Relaxed structures from a DFT study of atomic Br adsorbed on Al-terminated γ-TiAl(110) precovered with 7.3 Br per nm²

They can include metastable forms and reference structures, such as a clean host or a free molecule. Learned potentials proposed many of the starting structures, and made any amorphous part.

A slab (Al48Br11Ti36), relaxed in rev-vdW-DF2 with the first 48 atoms held:
95
Lattice="12.1905 0 0 -4.0635 11.2331 0 0 0 25" pbc="T T F"
Al 0 1.404 6
Al 4.064 1.404 6
Al 8.127 1.404 6
Al 0 4.212 6
Al 4.064 4.212 6
Al 8.127 4.212 6
Al 0 7.021 6
Al 4.064 7.021 6
Al 8.127 7.021 6
Al 0 9.829 6
Al 4.064 9.829 6
Al 8.127 9.829 6
Ti 2.032 0 7.404
Ti 6.095 0 7.404
Ti 10.159 0 7.404
Ti 2.032 2.808 7.404
Ti 6.095 2.808 7.404
Ti 10.159 2.808 7.404
Ti -2.032 5.617 7.404
Ti 2.032 5.617 7.404
Ti 6.095 5.617 7.404
Ti -2.032 8.425 7.404
Ti 2.032 8.425 7.404
Ti 6.095 8.425 7.404
Al 0 1.404 8.808
Al 4.064 1.404 8.808
Al 8.127 1.404 8.808
Al 0 4.212 8.808
Al 4.064 4.212 8.808
Al 8.127 4.212 8.808
Al 0 7.021 8.808
Al 4.064 7.021 8.808
Al 8.127 7.021 8.808
Al 0 9.829 8.808
Al 4.064 9.829 8.808
Al 8.127 9.829 8.808
Ti 2.032 0 10.212
Ti 6.095 0 10.212
Ti 10.159 0 10.212
Ti 2.032 2.808 10.212
Ti 6.095 2.808 10.212
Ti 10.159 2.808 10.212
Ti -2.032 5.617 10.212
Ti 2.032 5.617 10.212
Ti 6.095 5.617 10.212
Ti -2.032 8.425 10.212
Ti 2.032 8.425 10.212
Ti 6.095 8.425 10.212
Al 8.145 1.374 11.601
Al 8.125 4.183 11.589
Al -0.033 7.034 11.616
Al 8.143 7.029 11.557
Al 4.063 9.759 11.622
Al -0.011 9.856 11.619
Al 8.141 9.895 11.589
Al 4.062 1.438 11.682
Al -0.004 1.456 11.675
Al -0.009 4.217 11.668
Al 4.09 4.223 11.708
Al 4.069 7.012 11.72
Ti 10.04 5.605 12.922
Ti 6.237 8.429 12.942
Ti -2.063 8.516 12.933
Ti 10.169 0.004 13.03
Ti 2.014 0.104 12.991
Ti 6.216 2.733 12.983
Ti 1.96 5.667 12.979
Ti 2.052 11.164 12.965
Ti 10.121 2.825 13.112
Ti 2.03 2.9 13.076
Ti 6.221 5.625 13.056
Ti 1.899 8.416 13.158
Al 4.211 9.752 14.294
Al 8.193 1.325 14.423
Al -0.285 7.055 14.382
Al 8.225 7.059 14.402
Al -0.098 9.853 14.414
Al 8.058 9.895 14.397
Al 8.043 4.209 14.48
Al 4.821 4.326 14.797
Al 11.289 1.386 15.09
Al 5.329 7.018 15.14
Br 1.923 1.333 15.2
Br 2.304 4.557 15.248
Al -1.521 4.222 15.326
Al 5.661 0.697 15.492
Br 2.87 8.035 15.627
Br 8.586 8.588 16.479
Br 4.957 2.797 16.748
Br -0.404 6.006 16.705
Br 7.704 0.515 16.891
Br 8.712 4.206 16.93
Br 0.132 10.415 16.896
Br 11.329 1.179 17.415
Br 5.563 6.643 17.435

A slab (Al48Br11Ti36), relaxed in rev-vdW-DF2 with the first 48 atoms held:
95
Lattice="12.1905 0 0 -4.0635 11.2331 0 0 0 25" pbc="T T F"
Al 0 1.404 6
Al 4.064 1.404 6
Al 8.127 1.404 6
Al 0 4.212 6
Al 4.064 4.212 6
Al 8.127 4.212 6
Al 0 7.021 6
Al 4.064 7.021 6
Al 8.127 7.021 6
Al 0 9.829 6
Al 4.064 9.829 6
Al 8.127 9.829 6
Ti 2.032 0 7.404
Ti 6.095 0 7.404
Ti 10.159 0 7.404
Ti 2.032 2.808 7.404
Ti 6.095 2.808 7.404
Ti 10.159 2.808 7.404
Ti -2.032 5.617 7.404
Ti 2.032 5.617 7.404
Ti 6.095 5.617 7.404
Ti -2.032 8.425 7.404
Ti 2.032 8.425 7.404
Ti 6.095 8.425 7.404
Al 0 1.404 8.808
Al 4.064 1.404 8.808
Al 8.127 1.404 8.808
Al 0 4.212 8.808
Al 4.064 4.212 8.808
Al 8.127 4.212 8.808
Al 0 7.021 8.808
Al 4.064 7.021 8.808
Al 8.127 7.021 8.808
Al 0 9.829 8.808
Al 4.064 9.829 8.808
Al 8.127 9.829 8.808
Ti 2.032 0 10.212
Ti 6.095 0 10.212
Ti 10.159 0 10.212
Ti 2.032 2.808 10.212
Ti 6.095 2.808 10.212
Ti 10.159 2.808 10.212
Ti -2.032 5.617 10.212
Ti 2.032 5.617 10.212
Ti 6.095 5.617 10.212
Ti -2.032 8.425 10.212
Ti 2.032 8.425 10.212
Ti 6.095 8.425 10.212
Al 8.13 1.385 11.568
Al 8.113 4.207 11.571
Al 4.084 6.963 11.646
Al 8.103 7.027 11.57
Al 4.113 9.806 11.564
Al 8.107 9.856 11.582
Al 4.051 1.382 11.717
Al 0.011 1.452 11.654
Al 4.046 4.183 11.727
Al 0.007 4.258 11.704
Al -0.013 7.058 11.736
Al 0.006 9.819 11.656
Ti 10.196 0.005 12.935
Ti 10.074 2.834 12.927
Ti 2.166 11.132 12.946
Ti 6.193 2.727 13.027
Ti 6.129 5.581 12.986
Ti 10.051 5.672 13.005
Ti 2.241 8.421 13.012
Ti 6.134 8.411 12.97
Ti -2.228 8.465 13.035
Ti -2.126 11.213 12.987
Ti 2.002 2.822 13.13
Ti 2.007 5.669 13.103
Al -0.112 9.597 14.322
Al 8.243 1.379 14.407
Al 8.116 4.181 14.43
Al 8.044 7.014 14.447
Al 4.269 9.814 14.41
Al 11.54 1.452 14.69
Al 7.717 9.818 14.661
Al 4.912 4.216 14.861
Al -1.033 4.254 14.89
Al 5.045 7.049 14.966
Al -1.202 7.076 15.13
Al 5.443 1.516 15.224
Br 1.658 7.4 15.22
Br 1.849 1.14 15.253
Br 2.362 4.293 15.326
Br 0.563 10.749 16.469
Br 8.351 0.14 16.594
Br 8.025 5.46 16.595
Br -0.802 2.938 16.929
Br 7.979 9.878 16.986
Br 5.194 3.048 17.159
Br 4.622 7.208 17.238
Br -1.076 7.289 17.439

A slab (Al48Br11Ti36), relaxed in rev-vdW-DF2 with the first 48 atoms held:
95
Lattice="12.1905 0 0 -4.0635 11.2331 0 0 0 25" pbc="T T F"
Al 0 1.404 6
Al 4.064 1.404 6
Al 8.127 1.404 6
Al 0 4.212 6
Al 4.064 4.212 6
Al 8.127 4.212 6
Al 0 7.021 6
Al 4.064 7.021 6
Al 8.127 7.021 6
Al 0 9.829 6
Al 4.064 9.829 6
Al 8.127 9.829 6
Ti 2.032 0 7.404
Ti 6.095 0 7.404
Ti 10.159 0 7.404
Ti 2.032 2.808 7.404
Ti 6.095 2.808 7.404
Ti 10.159 2.808 7.404
Ti -2.032 5.617 7.404
Ti 2.032 5.617 7.404
Ti 6.095 5.617 7.404
Ti -2.032 8.425 7.404
Ti 2.032 8.425 7.404
Ti 6.095 8.425 7.404
Al 0 1.404 8.808
Al 4.064 1.404 8.808
Al 8.127 1.404 8.808
Al 0 4.212 8.808
Al 4.064 4.212 8.808
Al 8.127 4.212 8.808
Al 0 7.021 8.808
Al 4.064 7.021 8.808
Al 8.127 7.021 8.808
Al 0 9.829 8.808
Al 4.064 9.829 8.808
Al 8.127 9.829 8.808
Ti 2.032 0 10.212
Ti 6.095 0 10.212
Ti 10.159 0 10.212
Ti 2.032 2.808 10.212
Ti 6.095 2.808 10.212
Ti 10.159 2.808 10.212
Ti -2.032 5.617 10.212
Ti 2.032 5.617 10.212
Ti 6.095 5.617 10.212
Ti -2.032 8.425 10.212
Ti 2.032 8.425 10.212
Ti 6.095 8.425 10.212
Al 0.021 1.415 11.581
Al 4.04 1.463 11.639
Al 0.016 4.212 11.591
Al 0.021 7.037 11.58
Al -0.036 9.832 11.564
Al 8.15 9.789 11.584
Al 8.144 1.383 11.719
Al 4.075 4.23 11.71
Al 8.133 4.197 11.712
Al 4.053 7.024 11.704
Al 8.114 6.979 11.659
Al 4.049 9.839 11.652
Ti 2.021 0.013 12.917
Ti -2.058 8.384 12.944
Ti 10.265 2.796 13.049
Ti -1.891 5.637 12.951
Ti 1.943 8.497 13.003
Ti 6.14 8.454 12.968
Ti 1.845 11.231 12.957
Ti 6.245 11.197 13
Ti 1.98 2.842 13.086
Ti 6.117 2.76 13.06
Ti 1.945 5.631 13.071
Ti 6.097 5.6 13.082
Al -0.174 9.84 14.28
Al 4.158 10.123 14.323
Al 0.062 1.365 14.423
Al 0.06 7.069 14.408
Al 8.319 9.756 14.437
Al -0.122 4.235 14.489
Al 8.813 4.177 14.737
Al 3.099 1.327 14.987
Al 3.312 6.83 14.988
Al 9.275 1.414 15.09
Br 6.419 0.99 15.193
Br 6.254 4.138 15.247
Br 5.967 7.318 15.209
Al -2.555 7.32 15.273
Al 2.474 4.09 15.377
Br 3.214 8.971 16.369
Br -3.983 11.041 16.583
Br -0.602 7.925 16.824
Br 0.373 3.914 16.921
Br 8.9 5.605 16.877
Br 3.573 5.409 17.152
Br 3.555 1.315 17.276
Br 9.13 1.657 17.407

A slab (Al48Br11Ti36), relaxed in rev-vdW-DF2 with the first 48 atoms held:
95
Lattice="12.1905 0 0 -4.0635 11.2331 0 0 0 25" pbc="T T F"
Al 0 1.404 6
Al 4.064 1.404 6
Al 8.127 1.404 6
Al 0 4.212 6
Al 4.064 4.212 6
Al 8.127 4.212 6
Al 0 7.021 6
Al 4.064 7.021 6
Al 8.127 7.021 6
Al 0 9.829 6
Al 4.064 9.829 6
Al 8.127 9.829 6
Ti 2.032 0 7.404
Ti 6.095 0 7.404
Ti 10.159 0 7.404
Ti 2.032 2.808 7.404
Ti 6.095 2.808 7.404
Ti 10.159 2.808 7.404
Ti -2.032 5.617 7.404
Ti 2.032 5.617 7.404
Ti 6.095 5.617 7.404
Ti -2.032 8.425 7.404
Ti 2.032 8.425 7.404
Ti 6.095 8.425 7.404
Al 0 1.404 8.808
Al 4.064 1.404 8.808
Al 8.127 1.404 8.808
Al 0 4.212 8.808
Al 4.064 4.212 8.808
Al 8.127 4.212 8.808
Al 0 7.021 8.808
Al 4.064 7.021 8.808
Al 8.127 7.021 8.808
Al 0 9.829 8.808
Al 4.064 9.829 8.808
Al 8.127 9.829 8.808
Ti 2.032 0 10.212
Ti 6.095 0 10.212
Ti 10.159 0 10.212
Ti 2.032 2.808 10.212
Ti 6.095 2.808 10.212
Ti 10.159 2.808 10.212
Ti -2.032 5.617 10.212
Ti 2.032 5.617 10.212
Ti 6.095 5.617 10.212
Ti -2.032 8.425 10.212
Ti 2.032 8.425 10.212
Ti 6.095 8.425 10.212
Al 4.059 1.42 11.648
Al 8.13 1.367 11.592
Al 8.116 4.193 11.578
Al -0.027 6.988 11.62
Al 8.136 7.038 11.562
Al -0.018 9.83 11.612
Al 4.051 9.771 11.644
Al 8.141 9.889 11.595
Al 0.015 1.458 11.697
Al 0.015 4.211 11.714
Al 4.085 4.246 11.669
Al 4.077 7.03 11.692
Ti 6.152 2.784 12.936
Ti 10.014 5.584 12.921
Ti -2.048 8.495 12.935
Ti 1.985 11.134 12.942
Ti 10.181 0.006 12.986
Ti 2.048 0.062 12.983
Ti 2.06 5.665 13.027
Ti 6.2 5.653 13.049
Ti 6.211 8.431 12.96
Ti 10.081 2.817 13.102
Ti 2.134 2.885 13.109
Ti 1.882 8.366 13.109
Al 8.064 1.371 14.373
Al -0.331 7.008 14.386
Al 8.203 7.054 14.404
Al 4.198 9.721 14.397
Al 8.078 9.913 14.39
Al 7.998 4.209 14.463
Al -0.042 9.816 14.515
Al 4.762 1.373 14.764
Al 4.85 4.215 14.819
Al 11.084 1.362 15.112
Al 5.282 6.985 15.146
Br 2.162 1.251 15.236
Al 10.606 4.187 15.328
Br 2.287 4.466 15.276
Br 2.744 7.811 15.498
Br 8.504 8.546 16.466
Br 3.869 11.196 16.472
Br -0.449 5.949 16.691
Br 5.001 2.735 16.89
Br 8.645 4.116 16.927
Br -0.008 9.976 16.889
Br 11.511 1.298 17.394
Br 5.463 6.676 17.449

A slab (Al48Br11Ti36), relaxed in rev-vdW-DF2 with the first 48 atoms held:
95
Lattice="12.1905 0 0 -4.0635 11.2331 0 0 0 25" pbc="T T F"
Al 0 1.404 6
Al 4.064 1.404 6
Al 8.127 1.404 6
Al 0 4.212 6
Al 4.064 4.212 6
Al 8.127 4.212 6
Al 0 7.021 6
Al 4.064 7.021 6
Al 8.127 7.021 6
Al 0 9.829 6
Al 4.064 9.829 6
Al 8.127 9.829 6
Ti 2.032 0 7.404
Ti 6.095 0 7.404
Ti 10.159 0 7.404
Ti 2.032 2.808 7.404
Ti 6.095 2.808 7.404
Ti 10.159 2.808 7.404
Ti -2.032 5.617 7.404
Ti 2.032 5.617 7.404
Ti 6.095 5.617 7.404
Ti -2.032 8.425 7.404
Ti 2.032 8.425 7.404
Ti 6.095 8.425 7.404
Al 0 1.404 8.808
Al 4.064 1.404 8.808
Al 8.127 1.404 8.808
Al 0 4.212 8.808
Al 4.064 4.212 8.808
Al 8.127 4.212 8.808
Al 0 7.021 8.808
Al 4.064 7.021 8.808
Al 8.127 7.021 8.808
Al 0 9.829 8.808
Al 4.064 9.829 8.808
Al 8.127 9.829 8.808
Ti 2.032 0 10.212
Ti 6.095 0 10.212
Ti 10.159 0 10.212
Ti 2.032 2.808 10.212
Ti 6.095 2.808 10.212
Ti 10.159 2.808 10.212
Ti -2.032 5.617 10.212
Ti 2.032 5.617 10.212
Ti 6.095 5.617 10.212
Ti -2.032 8.425 10.212
Ti 2.032 8.425 10.212
Ti 6.095 8.425 10.212
Al 8.129 1.408 11.55
Al 8.141 4.263 11.576
Al 4.074 6.969 11.585
Al 8.109 7.03 11.618
Al 4.079 9.827 11.567
Al 8.084 9.862 11.633
Al 0.004 1.431 11.674
Al 4.069 1.363 11.727
Al 0.008 4.247 11.689
Al 4.048 4.168 11.655
Al 0.002 7.04 11.651
Al 0.016 9.83 11.746
Ti 6.203 2.797 12.928
Ti 10.115 2.852 12.921
Ti 6.036 8.383 12.943
Ti 10.074 0.047 12.951
Ti 2.079 5.645 13.023
Ti 6.121 5.567 13.008
Ti 2.258 8.426 13.047
Ti -2.162 8.494 12.966
Ti 2.041 2.783 13.073
Ti -2.065 5.764 13.082
Ti -2.108 11.204 13.067
Ti 2.212 11.222 13.092
Al 0.155 7.392 14.27
Al 8.188 1.46 14.4
Al 8.142 4.257 14.377
Al 4.184 7.011 14.446
Al -0.468 4.065 14.517
Al 4.262 9.825 14.503
Al 7.517 9.839 14.488
Al 7.354 7.028 14.834
Al 5.017 1.297 14.91
Al 11.19 1.373 14.925
Br 2.479 1.319 15.231
Al 5.298 4.476 15.208
Br 1.84 4.455 15.299
Br -2.353 9.472 15.298
Al 1.576 9.791 15.338
Br -1.189 6.041 15.942
Br 8.517 3.047 16.546
Br 4.316 6.198 16.845
Br 3.944 10.067 16.897
Br 5.029 2.71 16.985
Br 7.816 7.186 17.116
Br 11.687 1.124 17.187
Br 0.394 9.467 17.327

A slab (Al48Br10Ti36), relaxed in rev-vdW-DF2 with the first 48 atoms held:
94
Lattice="12.1905 0 0 -4.0635 11.2331 0 0 0 25" pbc="T T F"
Al 0 1.404 6
Al 4.064 1.404 6
Al 8.127 1.404 6
Al 0 4.212 6
Al 4.064 4.212 6
Al 8.127 4.212 6
Al 0 7.021 6
Al 4.064 7.021 6
Al 8.127 7.021 6
Al 0 9.829 6
Al 4.064 9.829 6
Al 8.127 9.829 6
Ti 2.032 0 7.404
Ti 6.095 0 7.404
Ti 10.159 0 7.404
Ti 2.032 2.808 7.404
Ti 6.095 2.808 7.404
Ti 10.159 2.808 7.404
Ti -2.032 5.617 7.404
Ti 2.032 5.617 7.404
Ti 6.095 5.617 7.404
Ti -2.032 8.425 7.404
Ti 2.032 8.425 7.404
Ti 6.095 8.425 7.404
Al 0 1.404 8.808
Al 4.064 1.404 8.808
Al 8.127 1.404 8.808
Al 0 4.212 8.808
Al 4.064 4.212 8.808
Al 8.127 4.212 8.808
Al 0 7.021 8.808
Al 4.064 7.021 8.808
Al 8.127 7.021 8.808
Al 0 9.829 8.808
Al 4.064 9.829 8.808
Al 8.127 9.829 8.808
Ti 2.032 0 10.212
Ti 6.095 0 10.212
Ti 10.159 0 10.212
Ti 2.032 2.808 10.212
Ti 6.095 2.808 10.212
Ti 10.159 2.808 10.212
Ti -2.032 5.617 10.212
Ti 2.032 5.617 10.212
Ti 6.095 5.617 10.212
Ti -2.032 8.425 10.212
Ti 2.032 8.425 10.212
Ti 6.095 8.425 10.212
Al 8.126 1.385 11.572
Al 0.01 1.45 11.646
Al 8.117 4.205 11.572
Al 8.125 7.029 11.578
Al -0.014 9.816 11.632
Al 4.087 9.77 11.585
Al 8.13 9.867 11.593
Al 4.054 1.405 11.71
Al -0.007 4.249 11.677
Al 4.055 4.179 11.699
Al -0.006 7.04 11.705
Al 4.077 6.993 11.673
Ti 10.2 0.011 12.925
Ti 10.076 2.836 12.936
Ti 2.11 11.087 12.9
Ti 1.974 0.028 13.019
Ti 2.047 5.622 13.016
Ti 6.139 5.559 12.981
Ti 10.083 5.66 13
Ti 6.17 8.43 12.973
Ti -2.139 8.5 13.016
Ti 6.189 2.76 13.059
Ti 1.957 2.868 13.119
Ti 2.1 8.376 13.164
Al 8.158 1.376 14.399
Al 8.142 4.193 14.439
Al 8.09 7.043 14.429
Al -0.064 9.784 14.369
Al 4.32 9.812 14.374
Al 4.587 6.988 14.514
Al 7.874 9.84 14.589
Al 4.994 1.32 14.847
Al 11.458 1.439 14.757
Al -0.845 4.26 14.834
Al 5.118 4.173 15.035
Al -1.076 7.102 15.023
Br 1.839 1.266 15.262
Br 1.712 4.494 15.286
Br 2.549 7.712 15.732
Br 4.243 11.212 16.518
Br 8.085 5.607 16.575
Br 0.457 11.036 16.692
Br -1.013 2.8 16.91
Br 8.058 9.837 16.939
Br 4.649 3.997 17.305
Br -0.61 7.148 17.29
